Calculations on cobalt-doped Hf0.5Zr0.5O2, monoclinic P21/c polymorph, 6.25% cation-site substitution, 3.12% of O sites vacant as compensation (zero external stress, random alloy modelled by one Hf15Zr15Co2O62 SQS) with r²SCAN+rVV10 (remark: not checked against measurements) yield a short lattice constant of the pseudocubic cell of 5.121 Å, an intermediate axis length of the pseudocubic unit cell of 5.180 Å and a longest edge of the pseudocubic cell of 5.285 Å.
Calculations on Ga/V co-doped tetragonal ZrO2 (P42/nmc) with 6.25% Ga and 6.25% V on the cation sites (zero external stress, random alloy modelled by one Zr28Ga2V2O64 SQS) with r²SCAN+rVV10 (remark: not checked against measurements; the tetragonal cell is distorted, and is tetragonal only on average) yield a short lattice constant of the pseudocubic cell of 5.072 Å, an intermediate axis length of the pseudocubic unit cell of 5.085 Å and a longest edge of the pseudocubic cell of 5.219 Å.
Calculations on Zn-W co-doped m-ZrO2 (P21/c), 3.12 cat% Zn and 3.12 cat% W (zero external stress, random alloy modelled by one Zr30ZnWO64 SQS) with r2SCAN (remark: not checked against measurements) yield a short lattice constant of the pseudocubic cell of 5.144 Å, an intermediate axis length of the pseudocubic unit cell of 5.211 Å and a longest edge of the pseudocubic cell of 5.325 Å.
Calculations on Ce-doped tetragonal Hf0.5Zr0.5O2 (P42/nmc) with 6.25% of the cation sites substituted (ε_xx = ε_yy = -2% referred to the polar phase's (001) plane, this phase's own lowest-energy orientation, one SQS realization, Hf15Zr15Ce2O64) with LDA (remark: not checked against measurements) yield a short lattice constant of the pseudocubic cell of 4.924 Å, an intermediate axis length of the pseudocubic unit cell of 5.080 Å and a longest edge of the pseudocubic cell of 5.111 Å.
With r2SCAN, we obtain for the tetragonal P42/nmc phase of ZrO2 with 12.5% of its cations replaced by Ge atoms clustered on adjacent sites (variable-cell relaxation to zero stress, Zr28Ge4O64 supercell) (remark: not checked against measurements) a short lattice constant of the pseudocubic cell of 5.054 Å, an intermediate axis length of the pseudocubic unit cell of 5.061 Å and a longest edge of the pseudocubic cell of 5.244 Å.
With LDA, we obtain for tetragonal (P42/nmc) HfO2 with La on 6.25% of the cation sites and compensating vacancies on 1.56% of the O sites (stress-free, one quasi-random Hf30La2O63 cell) (remark: not checked against measurements; the tetragonal cell is distorted, and is tetragonal only on average) a short lattice constant of the pseudocubic cell of 5.065 Å, an intermediate axis length of the pseudocubic unit cell of 5.068 Å and a longest edge of the pseudocubic cell of 5.095 Å.
Calculations on bismuth-doped HfO2, monoclinic P21/c polymorph, 12.5% cation-site substitution, 3.12% of O sites vacant as compensation (zero external stress, random alloy modelled by one Hf28Bi4O62 SQS) with HSE06 (remark: not checked against measurements) yield a short lattice constant of the pseudocubic cell of 5.178 Å, an intermediate axis length of the pseudocubic unit cell of 5.217 Å and a longest edge of the pseudocubic cell of 5.404 Å.
Calculations on tetragonal (P42/nmc) Hf0.5Zr0.5O2 with Sr on 6.25% of the cation sites and compensating vacancies on 3.12% of the O sites (clamped to the polar phase's (001) plane at 0% biaxial strain, in its own lowest orientation, one quasi-random Hf15Zr15Sr2O62 cell) with PBEsol (remark: not checked against measurements; the tetragonal cell is distorted, and is tetragonal only on average) yield a short lattice constant of the pseudocubic cell of 5.040 Å, an intermediate axis length of the pseudocubic unit cell of 5.096 Å and a longest edge of the pseudocubic cell of 5.266 Å.
Calculations on tetragonal (P42/nmc) HfO2 with Ca on 3.12% of the cation sites, compensating vacancies on 1.56% of the O sites and uncompensated vacancies on 1.56% of the O sites (stress-free, one quasi-random Hf31CaO62 cell) with r2SCAN (remark: not checked against measurements; the tetragonal cell is distorted, and is tetragonal only on average) yield a short lattice constant of the pseudocubic cell of 5.073 Å, an intermediate axis length of the pseudocubic unit cell of 5.083 Å and a longest edge of the pseudocubic cell of 5.187 Å.
With r2SCAN, we obtain for antipolar Pbca-ZrO2 with 18.8% of the host cations replaced by gadolinium and 4.69% of the oxygen sites left vacant to compensate (zero external stress, random alloy modelled by one Zr26Gd6O61 SQS) (remark: not checked against measurements; the antipolar phase is strongly distorted; a more distorted form of the stress-free antipolar phase is lower) a short lattice constant of the pseudocubic cell of 5.121 Å, an intermediate axis length of the pseudocubic unit cell of 5.185 Å and a longest edge of the pseudocubic cell of 5.286 Å.
With PBEsol, we obtain for t-Hf0.5Zr0.5O2:Mg (P42/nmc) with 6.25% Mg on the cation sublattice and 3.12% charge-compensating V_O on the O sublattice (ε_xx = ε_yy = 0% referred to the polar phase's (111) plane, this phase's own lowest-energy orientation, one SQS realization, Hf15Zr15Mg2O62) (remark: not checked against measurements; the tetragonal cell is distorted, and is tetragonal only on average) a short lattice constant of the pseudocubic cell of 5.056 Å, an intermediate axis length of the pseudocubic unit cell of 5.080 Å and a longest edge of the pseudocubic cell of 5.129 Å.
Calculations on t-Hf0.5Zr0.5O2:Ga (P42/nmc) with 6.25% Ga on the cation sublattice and 1.56% charge-compensating V_O on the O sublattice (ε_xx = ε_yy = 0% referred to the polar phase's (111) plane, this phase's own lowest-energy orientation, one SQS realization, Hf15Zr15Ga2O63) with r2SCAN (remark: not checked against measurements; the tetragonal cell is distorted, and is tetragonal only on average) yield a short lattice constant of the pseudocubic cell of 5.067 Å, an intermediate axis length of the pseudocubic unit cell of 5.079 Å and a longest edge of the pseudocubic cell of 5.216 Å.
With LDA, we obtain for monoclinic (P21/c) ZrO2 with Ge on 6.25% of the cation sites (stress-free, one quasi-random Zr30Ge2O64 cell) (remark: not checked against measurements) a short lattice constant of the pseudocubic cell of 5.073 Å, an intermediate axis length of the pseudocubic unit cell of 5.129 Å and a longest edge of the pseudocubic cell of 5.270 Å.
With PBEsol, we obtain for polar orthorhombic (Pca21) HfO2 with Ti on 6.25% of the cation sites (clamped to the polar phase's (111) plane at +1% biaxial strain, in its own lowest orientation, one quasi-random Hf30Ti2O64 cell) (remark: not checked against measurements) a short lattice constant of the pseudocubic cell of 5.016 Å, an intermediate axis length of the pseudocubic unit cell of 5.040 Å and a longest edge of the pseudocubic cell of 5.249 Å.
With LDA, we obtain for tetragonal (P42/nmc) Hf0.5Zr0.5O2 with V on 12.5% of the cation sites and compensating vacancies on 3.12% of the cation sites (stress-free, one quasi-random Zr14Hf13V4O64 cell) (remark: not checked against measurements; the tetragonal cell is distorted, and is tetragonal only on average) a short lattice constant of the pseudocubic cell of 5.004 Å, an intermediate axis length of the pseudocubic unit cell of 5.006 Å and a longest edge of the pseudocubic cell of 5.175 Å.
With r²SCAN+rVV10, we obtain for antipolar orthorhombic (Pbca) ZrO2 where Ca occupies 3.12% of the cation sites and the O sublattice has 1.56% compensating and 1.56% uncompensated vacancies (zero external stress, random alloy modelled by one Zr31CaO62 SQS) (remark: not checked against measurements) a short lattice constant of the pseudocubic cell of 5.034 Å, an intermediate axis length of the pseudocubic unit cell of 5.097 Å and a longest edge of the pseudocubic cell of 5.261 Å.